DFT results

Within r2SCAN+rVV10, the reaction H(surface) + HBr(g) → Br(surface) + H2(g) on H-terminated Si(100)-(2×1), one H per dimer atom, after substituting Br for 1.7 H per nm² (simulation cell with a 1.18 nm² cross-section parallel to the surface) (remark: this method missed its lab check on metals) is found to have a cumulative average reaction energy up to this coverage, starting from zero of -0.92 eV and a mean energy change of the reaction on going from 0.8 nm⁻² to this coverage of -0.92 eV.
Sc-doped polar orthorhombic ZrO2 (Pca2₁) with Sc on 6.25% of cation sites and charge-compensating vacancies on 1.56% of O sites ((001) layer under equibiaxial strain of -1%, one Zr30Sc2O63 special quasi-random cell, domain-wall-free switching with interchange of spacer and polar sublayers) was studied in DFT (r2SCAN) (remark: the same calculation in r2SCAN+rVV10 missed its lab check; real films switch at far lower fields), where its ideal coercive field from the steepest point of the switching energy profile, forward equals 8.3 MV/cm and its ideal coercive field from the steepest point of the switching energy profile, backward equals 6.9 MV/cm.
A surface Cu atom (bonded to 9 Cu, and to N of the adsorbate; 0.1 Å above the adsorbate-free surface's top heavy atom; one of 3 alike) beside intact adsorbed NO on clean Cu(111) surface (at a coverage of 1.14/nm²) was studied in r2SCAN on r2SCAN+rVV10 geometries, where its initial-state Bader charge of Cu (no core hole) equals 0.15 e and its net Bader charge of the core-ionized copper atom, core-hole charge included equals 0.61 e.
a 5-layer stack of WSe2 in AbA BcB CaC BcB CaC stacking (stacking sequence read from the bottom up, capital letters denote anions) was studied in rev-vdW-DF2 (remark: not checked against measurements), where its valence-band maximum (VBM) vs. vacuum above the slab equals -5.116 eV and its conduction-band minimum (CBM) measured from the upper-surface vacuum level equals -4.059 eV.
gaseous ZnMe2(PMe3) was studied in PBE0-D3(BJ), where its Zn-L bond length (L bound through C) equals 1.954 Å, its Zn-L bond length (L bound through P) equals 2.676 Å, its IAO net atomic charge on the central zinc atom equals 1.22 e and its q(Zn) of the central atom from Bader analysis equals 0.81 e.
the gas-phase reaction TeHI → Te + HI was studied in transition-state theory on PBE0-D3(BJ) (remark: not checked against measurements; the products need a change of spin), where its log10 of the first-order rate coefficient at the high-pressure limit, in s⁻¹, at 200 °C equals -4.5, its log10 of the first-order rate coefficient at the high-pressure limit, in s⁻¹, at 300 °C equals -1.4 and its log10 of the first-order rate coefficient at the high-pressure limit, in s⁻¹, at 400 °C equals 0.8.
Within DFT-PBEsol, MgAg2Zn in Fm-3m (remark: not checked against measurements) is found to have a combined area of the spin-up and spin-down Fermi surfaces of 35.3 Å⁻², an average carrier speed at the Fermi level of 13.8 ×10⁵ m/s and an electronic density of states at the Fermi energy, N(E_F) of 0.261 states/(eV atom).
Within DFT (r2SCAN), migration of the B interstitial in rutile tin(IV) oxide (path: the lowest for long-range travel along one line, charge +3) (remark: not checked against measurements) is found to have a diffusion barrier at -1.5% volume change under isotropic (hydrostatic) strain of 1.000 eV, a diffusion barrier at +1.5% volume change under isotropic (hydrostatic) strain of 0.955 eV, a migration energy at -2% biaxial strain in the (001) plane of 1.092 eV, a migration energy at +2% biaxial strain in the (001) plane of 0.819 eV, a migration energy at -1% strain under uniaxial stress along [100], most favorable orientation of 0.956 eV and a migration energy at +1% strain under uniaxial stress along [100], most favorable orientation of 0.928 eV.
Within r2SCAN-D4//ωB97X-D3(BJ), gaseous SiH2Cl (name: chlorosilyl radical) is found to have an adiabatic ionisation potential (AIP) of 8.04 eV.
an isolated slab with 8 metal-atom layers built from bulk ferroelectric Pca21 Hf0.5Zr0.5O2 in the (011) orientation (polar axis c, Hf and Zr in alternate planes, with 1 × (O replaced by N on the positive face and O replaced by F on the negative face) per 37 Å² cell) was studied in r2SCAN+rVV10 (remark: not checked against measurements), where its average bond length of 2-fold coordinated O at the positive polar surface equals 2.00 Å, its mean QTAIM charge of O with 2 nearest-neighbour cations at the polarisation's positive face equals -1.27 e, its average bond length of 3-fold coordinated O at the positive polar surface equals 2.13 Å and its mean QTAIM charge of O with 3 nearest-neighbour cations at the polarisation's positive face equals -1.32 e.
the combined attack of HF and H3O⁺ on Si(OH)F2-OH with Si–O bond breaking in aqueous medium (explicit solvation by 3 extra waters, 1 molar etchant in preassociated form, associative channel) was studied in r2SCAN-D4/SMD//B3LYP-D4 (remark: this method missed its lab check), where its overall free-energy barrier ΔG‡ (25 °C, largest climb from the reactants or any earlier minimum) equals 42.7 kJ/mol and its log10(k_Eyring/s⁻¹) per bond at 25 °C with 1 mol/L pre-associated etchant equals 5.3.
A Zn atom (with a share of the trapped electrons; neighbours O at 1.98, 1.98 and 1.99 Å; nearest metal In at 2.61 Å; 4.49 Å from the defect) at an O vacancy holding one H (charge -1; as H on metal; the missing O was bonded to 1 In, 1 Ga and 1 Zn; nearest metals Ga at 1.6 Å, In at 2.2 Å, Zn at 2.9 Å, In at 3.3 Å and In at 3.5 Å) in amorphous In-Ga-Zn oxide (In:Ga:Zn = 5:1:6) was studied in LAK on r2SCAN geometries (remark: such values missed their lab check; a learned potential made the glass; it may ionize in a larger cell; metals trap two of the electrons, and in HSE06 such forms are almost never as stable as charge +1; the sign means little, as η is near 1), where its ⁶⁷Zn NQCC (C_Q) equals -7.7 MHz and its electric field gradient asymmetry parameter equals 0.89.
Within r2SCAN ΔSCF on r2SCAN+rVV10 geometries, an O atom (in C5MoO5; bonded to C, and to W of the surface; one of 2 alike) of reacted Mo(CO)6 (split into C5MoO5 (on W) and CO (on W)) on bare W(110) (coverage 0.88 per nm²) (remark: its lab check passed, but had no case like this; other products may be lower) is found to have an E_B(O 1s) (E_F = 0, calibrated to one experimental line) of 530.59 eV.
Within ωB97M-V/SMD//B3LYP-D4, the intermediate in the aqueous cleavage of the Si-H bond of Si(OSiH3)(SiH3)2-H (a cluster model of silicon's native oxide) by water (3 further explicit waters, in pure water, associative path; at this point: adduct) is found to have a Si(central)–H(leaving) Wiberg index of 0.90, an IAO net charge q(Si) of the central atom of 0.71 e and an IAO atomic charge on the departing H atom of -0.17 e.
gaseous Mn(CO)3 (name: tricarbonylmanganese) was studied in ωB97M-V//ωB97X-D3(BJ), where its cation energy change on optimisation from the neutral molecule's geometry equals -0.52 eV.
Within DLPNO-CCSD(T)/CBS//B3LYP-D4 plus ωB97M-V/SMD solvation, oxidative attack of aqueous HO2⁻ on the Si–H bond of SiHF2-H (microsolvated by 3 additional H2O, c(etchant) = 1 mol/L, oxidation in multiple steps) (remark: this method missed its lab check) is found to have an overall free-energy barrier ΔG‡ (25 °C, largest climb from the reactants or any earlier minimum) of 82.3 kJ/mol and a log10(k_Eyring/s⁻¹) per bond at 25 °C with 1 mol/L etchant of -1.6.